Relaxed structures from a DFT study of Au on Al's site at the Sb core of the 30° Shockley partial in AlSb (F-43m)

They can include metastable forms and reference structures, such as a clean host or a free molecule. Learned potentials proposed many of the starting structures, and made any amorphous part.

The defect in the dipole's cell (Al287AuSb288, charge -1, net moment 1 μB), relaxed in r2SCAN:
576
Lattice="23.3494 -21.4254 1.0394 22.1577 21.4254 -0.9375 0 0 17.4789" pbc="T T T"
Sb 13.611 10.249 -0.396
Al 16.153 11.131 -0.26
Al 31.294 11.147 -0.333
Sb 18.732 6.684 -0.21
Sb 26.311 6.668 -0.179
Al 21.26 7.561 -0.176
Al 28.826 7.556 -0.239
Sb 21.227 10.233 -0.19
Sb 28.791 10.227 -0.244
Al 23.751 11.115 -0.186
Sb 16.181 13.813 -0.233
Al 18.721 14.698 -0.155
Al 26.263 14.67 -0.181
Sb 23.872 3.105 -0.091
Al 18.801 4.012 -0.139
Al 26.385 3.996 -0.118
Sb 23.746 13.785 -0.147
Sb 26.277 17.333 -0.097
Sb 18.789 17.374 -0.062
Al 23.998 0.433 0.039
Al 16.576 0.46 0.033
Al 21.329 18.281 -0.035
Sb 14.125 -0.477 0.106
Al 14.129 -3.157 0.282
Al 29.268 -3.118 0.255
Sb 31.911 -7.562 0.425
Sb 34.463 -3.908 0.417
Al 11.68 -6.852 0.488
Al 34.442 -6.613 0.526
Sb 11.7 -4.224 0.492
Sb 9.133 -7.626 0.637
Al 6.625 -3.21 0.726
Al 37.024 -3.064 0.912
Sb 6.734 -0.569 0.929
Al 4.318 0.448 1.079
Sb 44.894 -0.464 1.171
Al 42.399 0.448 1.235
Sb 37.192 -0.404 1.368
Sb 4.654 3.111 1.352
Al 7.243 3.937 1.501
Sb 7.255 6.646 1.526
Al 37.58 4.082 1.617
Sb 37.621 6.744 1.654
Al 9.793 7.543 1.715
Sb 12.443 3.088 1.846
Sb 35.072 3.26 1.809
Al 32.587 7.623 1.802
Sb 32.568 10.282 1.826
Al 12.344 11.174 1.764
Sb 10.39 -0.586 1.865
Sb 14.916 6.69 1.872
Sb 30.095 6.68 1.937
Sb 17.432 10.25 1.938
Al 14.964 4.011 1.953
Al 30.159 4.004 2.004
Sb 22.528 6.672 2.018
Al 17.45 7.572 1.961
Al 25.049 7.558 2.007
Sb 25.016 10.23 1.995
Al 19.964 11.131 1.993
Al 27.534 11.12 1.95
Sb 19.977 13.807 2.033
Sb 27.527 13.789 1.985
Al 22.505 14.698 2.049
Sb 32.739 -0.452 2.119
Sb 20.077 3.116 2.069
Sb 27.654 3.107 2.07
Al 22.599 3.999 2.082
Sb 22.557 17.373 2.143
Al 25.082 18.28 2.121
Sb 25.301 -0.46 2.219
Al 12.792 0.447 2.208
Al 20.233 0.447 2.241
Al 27.811 0.435 2.181
Sb 17.726 -0.445 2.285
Sb 20.406 -18.297 2.4
Al 22.93 -17.397 2.368
Sb 22.998 -14.719 2.448
Al 22.99 -6.69 2.45
Sb 22.927 -4.016 2.373
Al 17.869 -3.118 2.396
Al 25.449 -3.131 2.381
Al 17.974 -13.804 2.507
Al 25.529 -13.833 2.465
Sb 25.55 -11.152 2.489
Sb 17.977 -11.133 2.53
Al 28.083 -10.267 2.54
Al 20.495 -10.248 2.485
Sb 20.469 -7.575 2.462
Sb 28.073 -7.587 2.504
Al 15.415 -6.697 2.54
Sb 15.367 -4.022 2.484
Sb 30.563 -4.011 2.482
Al 33.089 -3.076 2.533
Al 30.605 -6.689 2.585
Al 10.37 -3.189 2.567
Al 35.054 0.72 2.618
Sb 33.168 -11.182 2.696
Al 12.934 -10.28 2.669
Sb 12.916 -7.618 2.698
Sb 35.715 -7.553 2.743
Al 7.876 -6.726 2.836
Sb 7.876 -4.066 2.895
Al 38.265 -6.698 2.982
Au 8.165 0.47 2.983
Sb 38.323 -4.019 3.071
Al 40.886 -3.142 3.171
Sb 3.082 -0.465 3.252
Al 0.594 0.453 3.3
Sb 41.149 -0.472 3.401
Al 38.653 0.401 3.504
Sb 8.574 3.05 3.682
Sb 38.804 3.103 3.751
Sb 11.099 6.647 3.928
Al 36.368 7.615 3.858
Al 11.084 3.947 3.968
Al 33.869 4.181 4.004
Sb 33.83 6.82 3.993
Al 13.623 7.575 4.035
Sb 13.621 10.267 3.976
Al 31.309 11.147 4.031
Al 28.834 7.57 4.127
Sb 28.799 10.241 4.124
Al 16.158 11.147 4.112
Sb 16.176 13.829 4.143
Sb 16.253 3.118 4.179
Sb 31.427 3.108 4.175
Al 18.788 4.001 4.235
Al 26.387 3.998 4.248
Sb 18.725 6.677 4.161
Sb 26.321 6.672 4.188
Al 21.255 7.56 4.196
Sb 21.231 10.236 4.179
Al 23.756 11.126 4.184
Sb 23.765 13.802 4.221
Al 18.716 14.705 4.221
Al 26.286 14.701 4.184
Al 31.519 0.411 4.329
Sb 23.876 3.108 4.275
Sb 18.771 17.38 4.321
Sb 26.34 17.375 4.271
Al 21.308 18.284 4.341
Sb 21.534 -0.454 4.413
Sb 29.019 -0.461 4.411
Al 24.038 0.437 4.395
Al 16.386 0.452 4.431
Sb 24.176 -18.294 4.547
Al 21.656 -3.125 4.549
Sb 13.854 -0.46 4.529
Al 19.149 -17.4 4.6
Al 26.723 -17.405 4.567
Al 21.737 -13.825 4.639
Sb 24.259 -7.583 4.644
Al 19.206 -6.689 4.648
Sb 19.146 -4.017 4.577
Sb 26.729 -4.026 4.589
Al 29.254 -3.124 4.631
Sb 19.216 -14.719 4.674
Sb 26.791 -14.722 4.651
Al 29.334 -13.837 4.724
Sb 21.752 -11.147 4.667
Sb 29.363 -11.149 4.738
Al 16.72 -10.25 4.725
Al 24.278 -10.26 4.668
Sb 16.694 -7.581 4.709
Al 26.788 -6.7 4.674
Al 14.079 -3.128 4.655
Sb 14.214 -11.155 4.82
Sb 31.916 -7.557 4.794
Sb 11.563 -3.967 4.841
Sb 34.482 -3.905 4.782
Al 31.902 -10.254 4.855
Al 11.615 -6.666 4.855
Al 34.45 -6.611 4.892
Sb 9.127 -7.611 5
Al 6.688 -3.086 5.116
Sb 6.906 -0.408 5.21
Al 35.114 0.719 5.232
Al 37.065 -3.097 5.26
Al 4.411 0.452 5.423
Sb 44.82 -0.459 5.565
Al 42.323 0.45 5.641
Sb 37.428 -0.471 5.717
Sb 4.652 3.131 5.704
Al 7.224 4.016 5.77
Sb 7.25 6.699 5.883
Al 37.607 4.083 5.955
Sb 37.631 6.744 6.021
Sb 35.117 3.236 6.132
Al 9.8 7.556 6.073
Al 12.345 11.181 6.135
Sb 12.411 3.063 6.229
Sb 14.905 6.671 6.247
Al 32.581 7.633 6.204
Sb 32.566 10.29 6.207
Al 14.949 3.985 6.339
Al 30.149 4.009 6.341
Sb 30.09 6.684 6.306
Al 17.441 7.561 6.332
Sb 17.429 10.241 6.305
Al 27.532 11.115 6.32
Sb 20.083 3.115 6.435
Sb 27.646 3.107 6.439
Al 22.603 3.998 6.45
Sb 22.531 6.672 6.385
Al 25.051 7.557 6.373
Sb 25.014 10.229 6.364
Al 19.963 11.126 6.362
Sb 19.981 13.802 6.398
Sb 27.517 13.784 6.358
Al 22.509 14.698 6.414
Sb 32.959 -0.391 6.472
Sb 22.563 17.373 6.502
Al 25.087 18.289 6.469
Sb 17.751 -0.453 6.579
Sb 25.271 -0.464 6.609
Al 20.252 0.445 6.571
Al 27.77 0.435 6.582
Al 22.915 -17.393 6.738
Sb 22.923 -4.019 6.749
Al 17.87 -3.124 6.747
Sb 20.387 -18.296 6.774
Sb 22.992 -14.715 6.818
Al 25.523 -13.823 6.831
Sb 20.468 -7.575 6.837
Al 22.989 -6.692 6.823
Sb 15.369 -4.032 6.819
Sb 30.589 -3.989 6.846
Al 25.444 -3.134 6.755
Al 12.646 0.436 6.779
Al 17.982 -13.802 6.873
Sb 17.98 -11.131 6.903
Sb 25.551 -11.144 6.857
Al 28.086 -10.257 6.91
Al 20.497 -10.248 6.857
Sb 28.083 -7.575 6.874
Al 15.421 -6.705 6.893
Al 33.121 -3.041 6.891
Al 12.933 -10.28 6.999
Sb 12.917 -7.617 6.982
Al 30.617 -6.672 6.952
Sb 33.17 -11.172 7.066
Sb 35.712 -7.548 7.117
Al 7.865 -6.744 7.204
Al 10.365 -3.259 7.159
Sb 7.852 -4.082 7.28
Al 38.259 -6.692 7.364
Sb 38.304 -4.011 7.471
Al 7.952 0.49 7.523
Al 40.865 -3.13 7.555
Sb 3.086 -0.454 7.564
Al 0.603 0.461 7.637
Sb 10.341 -0.643 7.78
Sb 41.055 -0.454 7.824
Al 38.55 0.477 7.965
Sb 8.46 3.109 7.992
Sb 38.787 3.151 8.136
Al 36.365 7.619 8.222
Al 11.051 3.923 8.335
Al 33.869 4.057 8.346
Sb 11.066 6.626 8.298
Sb 33.856 6.728 8.349
Sb 13.612 10.252 8.344
Al 13.604 7.556 8.403
Al 31.293 11.147 8.4
Sb 16.282 3.116 8.549
Sb 31.392 3.134 8.533
Sb 18.733 6.685 8.53
Al 28.826 7.556 8.499
Sb 21.232 10.239 8.55
Sb 28.791 10.227 8.494
Al 16.154 11.132 8.479
Sb 16.182 13.814 8.508
Al 31.606 0.471 8.615
Sb 23.872 3.104 8.648
Al 18.803 4.012 8.603
Al 26.386 3.996 8.621
Sb 26.311 6.669 8.56
Al 21.262 7.564 8.564
Al 23.757 11.125 8.554
Sb 23.756 13.8 8.593
Al 18.721 14.699 8.585
Al 26.275 14.693 8.556
Sb 26.298 17.367 8.64
Sb 29.098 -0.452 8.745
Sb 18.787 17.375 8.679
Al 21.326 18.283 8.705
Sb 14.106 -0.485 8.848
Sb 21.488 -0.454 8.791
Al 23.999 0.432 8.776
Al 16.563 0.456 8.775
Sb 24.176 -18.288 8.909
Al 26.719 -17.388 8.918
Sb 19.129 -4.014 8.946
Al 21.643 -3.125 8.918
Al 19.148 -17.393 8.979
Sb 19.215 -14.714 9.047
Sb 26.787 -14.71 9.017
Al 21.736 -13.823 9.011
Sb 21.756 -11.145 9.038
Al 24.282 -10.258 9.04
Sb 24.266 -7.581 9.013
Al 19.194 -6.688 9.018
Al 26.794 -6.694 9.043
Sb 26.741 -4.018 8.956
Al 14.134 -3.166 9.02
Al 29.269 -3.118 8.994
Al 29.33 -13.829 9.095
Sb 29.36 -11.143 9.111
Al 16.709 -10.253 9.094
Sb 16.679 -7.58 9.08
Sb 14.192 -11.136 9.184
Al 31.9 -10.252 9.225
Sb 31.911 -7.556 9.167
Al 11.681 -6.858 9.22
Sb 11.702 -4.228 9.214
Sb 34.463 -3.905 9.158
Al 34.443 -6.61 9.267
Sb 9.132 -7.623 9.363
Al 6.643 -3.141 9.493
Al 37.024 -3.062 9.652
Sb 6.692 -0.451 9.671
Al 4.242 0.483 9.801
Sb 44.88 -0.462 9.922
Al 42.388 0.45 9.982
Sb 37.194 -0.402 10.109
Sb 4.609 3.141 10.077
Al 7.182 4.005 10.167
Sb 7.239 6.688 10.256
Al 37.581 4.082 10.356
Sb 37.621 6.745 10.392
Sb 35.073 3.26 10.549
Al 9.791 7.546 10.45
Al 32.588 7.618 10.537
Al 12.343 11.173 10.504
Sb 12.441 3.075 10.572
Sb 14.912 6.683 10.611
Sb 32.57 10.277 10.557
Sb 10.425 -0.663 10.71
Al 14.968 4.004 10.695
Al 30.16 4.002 10.742
Sb 30.096 6.678 10.675
Al 17.447 7.569 10.701
Al 25.049 7.557 10.746
Sb 17.43 10.247 10.677
Sb 25.014 10.229 10.734
Al 19.964 11.13 10.733
Al 27.533 11.115 10.688
Sb 27.522 13.785 10.722
Sb 20.08 3.114 10.809
Sb 27.654 3.106 10.808
Al 22.601 3.998 10.821
Sb 22.529 6.671 10.757
Sb 19.978 13.807 10.772
Al 22.507 14.698 10.789
Sb 32.74 -0.451 10.859
Al 27.812 0.434 10.919
Sb 22.558 17.374 10.882
Al 25.084 18.281 10.856
Sb 17.732 -0.45 11.016
Sb 25.302 -0.462 10.956
Al 12.814 0.444 10.97
Al 20.238 0.445 10.976
Sb 20.401 -18.295 11.141
Al 22.924 -17.391 11.108
Sb 22.927 -4.018 11.112
Al 17.874 -3.123 11.133
Al 25.449 -3.132 11.12
Sb 22.993 -14.715 11.189
Al 17.975 -13.804 11.246
Al 25.524 -13.826 11.206
Sb 25.548 -11.148 11.231
Al 20.496 -10.25 11.224
Sb 20.47 -7.576 11.201
Sb 28.072 -7.582 11.247
Al 22.991 -6.692 11.189
Sb 15.374 -4.032 11.219
Sb 30.563 -4.01 11.222
Sb 17.977 -11.134 11.269
Al 28.08 -10.261 11.285
Al 15.42 -6.706 11.276
Al 30.604 -6.687 11.326
Al 10.395 -3.278 11.331
Al 33.089 -3.075 11.274
Sb 33.166 -11.179 11.436
Al 12.937 -10.289 11.402
Sb 12.922 -7.628 11.427
Al 35.054 0.721 11.359
Sb 35.715 -7.554 11.483
Al 7.875 -6.754 11.568
Sb 7.882 -4.092 11.625
Al 38.264 -6.699 11.722
Al 8.153 0.452 11.742
Sb 38.322 -4.02 11.812
Al 40.885 -3.142 11.912
Sb 3.073 -0.463 11.993
Al 0.584 0.456 12.05
Sb 41.145 -0.472 12.149
Al 38.65 0.403 12.249
Sb 8.503 3.075 12.336
Sb 38.804 3.105 12.493
Al 36.367 7.614 12.598
Al 11.08 3.906 12.695
Al 33.869 4.182 12.744
Sb 11.075 6.614 12.664
Sb 33.829 6.821 12.732
Sb 13.611 10.249 12.714
Al 13.608 7.552 12.773
Al 31.312 11.131 12.764
Sb 16.258 3.114 12.919
Sb 31.426 3.108 12.915
Sb 18.725 6.676 12.901
Sb 26.321 6.669 12.927
Al 21.255 7.56 12.935
Al 28.834 7.566 12.865
Sb 21.231 10.235 12.918
Sb 28.798 10.236 12.861
Al 16.15 11.137 12.851
Al 23.757 11.125 12.923
Sb 16.172 13.821 12.881
Al 26.289 14.694 12.926
Sb 23.877 3.106 13.014
Al 18.792 4.001 12.975
Al 26.388 3.996 12.987
Sb 23.766 13.801 12.96
Al 18.713 14.7 12.96
Sb 26.34 17.371 13.008
Sb 21.538 -0.456 13.149
Al 24.041 0.436 13.133
Al 31.518 0.412 13.069
Sb 18.77 17.376 13.06
Al 21.307 18.281 13.081
Sb 29.018 -0.461 13.151
Al 16.412 0.448 13.169
Sb 24.168 -18.291 13.288
Al 19.149 -17.399 13.343
Al 26.71 -17.394 13.313
Sb 19.147 -4.019 13.316
Sb 26.728 -4.025 13.331
Al 21.658 -3.127 13.287
Sb 13.89 -0.472 13.269
Sb 19.215 -14.718 13.416
Sb 26.784 -14.715 13.395
Al 21.736 -13.825 13.383
Sb 21.751 -11.146 13.409
Al 24.277 -10.26 13.413
Sb 16.695 -7.583 13.449
Sb 24.258 -7.583 13.386
Al 19.207 -6.691 13.388
Al 26.787 -6.7 13.418
Al 14.097 -3.142 13.394
Al 29.254 -3.123 13.372
Al 29.327 -13.835 13.474
Sb 29.361 -11.148 13.482
Al 16.72 -10.252 13.465
Sb 31.915 -7.559 13.535
Sb 34.481 -3.906 13.522
Sb 14.213 -11.156 13.559
Al 31.901 -10.255 13.597
Al 11.629 -6.703 13.594
Al 34.449 -6.612 13.633
Sb 11.593 -4.013 13.594
Sb 9.135 -7.632 13.729
Al 6.708 -3.161 13.861
Al 37.064 -3.097 14.001
Sb 6.969 -0.482 13.977
Al 35.112 0.721 13.974
Al 4.447 0.442 14.132
Sb 44.823 -0.463 14.315
Al 42.326 0.45 14.387
Sb 4.647 3.116 14.439
Sb 37.424 -0.471 14.459
Al 7.212 3.977 14.536
Sb 7.254 6.667 14.616
Al 37.606 4.085 14.696
Sb 37.629 6.746 14.763
Al 9.798 7.54 14.817
Sb 35.116 3.238 14.873
Al 32.581 7.632 14.945
Sb 32.565 10.29 14.949
Al 12.342 11.173 14.874
Sb 12.404 3.052 14.966
Sb 14.9 6.666 14.986
Sb 30.089 6.684 15.046
Sb 17.426 10.239 15.043
Al 14.946 3.982 15.073
Al 30.149 4.009 15.081
Sb 22.53 6.67 15.124
Al 17.438 7.559 15.071
Al 25.051 7.553 15.111
Sb 25.012 10.223 15.103
Al 19.961 11.124 15.101
Al 27.53 11.106 15.058
Sb 19.98 13.8 15.137
Sb 27.515 13.772 15.098
Sb 32.957 -0.391 15.212
Sb 20.085 3.114 15.175
Sb 27.645 3.107 15.179
Al 22.604 3.997 15.189
Al 22.509 14.696 15.154
Sb 22.566 17.372 15.239
Al 25.093 18.282 15.212
Sb 17.766 -0.454 15.32
Al 20.263 0.445 15.309
Al 27.769 0.435 15.322
Sb 25.269 -0.463 15.35
Sb 20.39 -18.296 15.516
Al 22.919 -17.395 15.488
Sb 22.922 -4.018 15.49
Al 17.875 -3.125 15.489
Al 25.443 -3.133 15.495
Al 12.678 0.425 15.503
Sb 22.992 -14.717 15.562
Al 17.98 -13.8 15.614
Al 25.524 -13.827 15.583
Sb 17.977 -11.13 15.645
Sb 25.551 -11.147 15.602
Al 20.495 -10.248 15.598
Sb 20.466 -7.574 15.579
Sb 28.083 -7.579 15.617
Al 15.423 -6.706 15.635
Al 22.987 -6.691 15.564
Sb 15.375 -4.034 15.567
Sb 30.588 -3.989 15.586
Al 33.12 -3.041 15.63
Al 12.935 -10.286 15.743
Al 28.087 -10.263 15.658
Sb 12.921 -7.626 15.733
Al 30.616 -6.674 15.693
Sb 33.168 -11.185 15.804
Sb 35.71 -7.554 15.856
Al 7.874 -6.788 15.939
Al 10.379 -3.295 15.892
Sb 7.872 -4.14 16.017
Al 38.257 -6.696 16.103
Sb 38.304 -4.014 16.209
Al 40.865 -3.133 16.295
Sb 3.142 -0.462 16.299
Al 8.003 0.438 16.307
Sb 10.393 -0.68 16.447
Al 0.642 0.452 16.371
Sb 41.053 -0.456 16.565
Al 38.55 0.477 16.705
Sb 8.466 3.069 16.745
Sb 38.787 3.151 16.876
Sb 11.065 6.614 17.039
Al 36.363 7.621 16.965
Al 11.053 3.907 17.085
Al 33.868 4.059 17.087
Sb 33.854 6.731 17.092
Al 13.601 7.552 17.144
Sb 16.279 3.118 17.286
Sb 31.391 3.135 17.273
Al 31.604 0.472 17.355
Sb 21.487 -0.452 17.535
Sb 29.096 -0.451 17.485
Sb 24.192 -18.296 17.652
Al 19.149 -17.393 17.72
Al 26.742 -17.413 17.686
Sb 19.128 -4.012 17.69
Sb 26.74 -4.017 17.696
Al 21.642 -3.124 17.66
Sb 19.215 -14.714 17.788
Sb 26.797 -14.73 17.759
Al 29.344 -13.861 17.846
Al 21.736 -13.824 17.754
Sb 21.756 -11.145 17.778
Al 16.707 -10.25 17.837
Al 24.281 -10.258 17.782
Sb 16.677 -7.578 17.824
Sb 24.265 -7.58 17.753
Al 19.192 -6.686 17.76
Al 26.794 -6.694 17.783
Sb 29.366 -11.167 17.851
Sb 14.19 -11.134 17.931
Al 31.9 -10.26 17.965
